Computed values

A Zn atom (neighbours O at 1.88, 1.90 and 2.08 Å; H at 1.76 Å; nearest metal Zn at 2.69 Å; 1.76 Å from the defect) at an O vacancy holding two H (charge +1; as two H on metals; the missing O was bonded to 4 Zn; nearest metals Zn at 1.8 Å, Zn at 2.1 Å, Zn at 2.5 Å, Zn at 2.8 Å and Ga at 3.4 Å) in In-Ga-Zn oxide (amorphous, 1:3:6 metal atomic ratio) was studied in LAK on r²SCAN geometries (remark: a learned potential made the glass; the structure isn't a minimum in HSE06; this form is never the stable one in HSE06), where its s-projected atomic spin population (PAW sphere) equals -0.005 electrons, its p component of the local spin magnetization in the PAW sphere equals 0.005 electrons and its d-projected spin population within the atomic PAW sphere equals 0.034 electrons.

the gas-phase dissociative electron attachment e⁻ + NtBu → tBu⁻ + N (parent molecule: tert-butylnitrene) was studied in ωB97M-V//ωB97X-D3(BJ) (remark: not checked against measurements), where its thermodynamic threshold energy at 0 K equals 3.25 eV.

Within r²SCAN+rVV10, the Cu_2 cluster on Mo(110) with a 1/2 ML (2×1) O overlayer in threefold hollows (lowest-lying isomer found, unreacted with the support) (remark: this method missed its lab check; rests on an intact structure that is metastable against reacting with the surface) is found to have an energy gain per atom on clustering of isolated adatoms (positive if clustering is favorable) of 0.20 eV, a detachment energy of one atom to an isolated adatom of 0.40 eV, an energy per atom above the bulk-metal reference of 0.93 eV and an average energy per atom needed to remove all atoms of the cluster from the surface to vacuum as free atoms of 3.21 eV.

the Σ27 (115)[1-10] symmetric tilt grain boundary in diamond-cubic Ge was studied in DFT (r2SCAN), where its distance from the center of the largest interstitial hole to the nearest nucleus equals 3.23 Å.

Within HSE06 (partly with r²SCAN force constants) + T-matrix and Boltzmann transport, Gd on Si's site in diamond cubic Si (Fd-3m) (charge +1, Gd relaxed off the site, no free-carrier scattering, 1e20 defects/cm³) (remark: the same calculation in r2SCAN missed its lab check on dopants that give free carriers; from a small supercell, whose images affect the defect strongly) is found to have a lattice contribution to the thermal conductivity at 200 K of 60.9 W/m-K, a lattice contribution to the thermal conductivity at 400 K of 38.9 W/m-K and a lattice contribution to the thermal conductivity at 600 K of 30.0 W/m-K.

Within RPBE on rev-vdW-DF2 geometries, single Mg atom on S-deficient freestanding monolayer 1H-NbS<sub>2</sub>, one S atom removed from the top surface (remark: the same calculation in r2SCAN+rVV10 missed its lab check; a site away from the opening is lower) is found to have a binding strength at the deepest site, measured from the isolated atom (positive if bound) of 1.81 eV and a most favorable site energy, adatom on the perfect sheet as reference of 0.63 eV.

The etch step (*O)3Si(OH) + HF(g) → (*O)3SiF + H2O(g) (HF replacing OH, with a neighbouring group of the surface as the proton's relay) on amorphous SiO<sub>2</sub> surface bearing 4.1 OH per square nanometre (initial Si site coordination: 4 O at 1.59/1.61/1.64/1.65 Å, A<sub>cell</sub> = 1.45 nm²) was studied in rev-vdW-DF2//r²SCAN+rVV10 (remark: not checked against measurements; one patch of a glass that a learned potential made; one site of one small amorphous model; the surface is metastable, as it has a lower form), where its E<sub>ads</sub> of the reactant prior to reaction (more negative = stronger binding) equals -0.74 eV, its overall reaction energy, separated reactants to separated products equals -0.30 eV, its energy of reaction from the isolated reactants to the adsorbed products, without desorption equals -0.32 eV and its energy to desorb the gaseous product equals 0.02 eV.

Within HSE06-D3(BJ)//r²SCAN+rVV10, an inhibitor layer of ethanol (bound by EtOH + OH* → C2H5O* + H2O) on a-Al<sub>2</sub>O<sub>3</sub> slab with 7.2 surface OH per nm² (surface cell area 1.11 nm²) (remark: r2SCAN+rVV10 missed its lab check on layers' densities and losses; one patch of a glass that a learned potential made; the slab has a lower form) is found to have a stepwise reaction energy per added molecule for a coverage increase from 5.4 to 6.3 molecules/nm² of 0.45 eV.